Computed values

Calculations on Mg₅Pd₄Fe [P4/mmm, #123] with DFT (LDA) (remark: doubtful) yield an average DOS within approximately ±0.2 eV of the Fermi level of 0.448 states/eV per atom.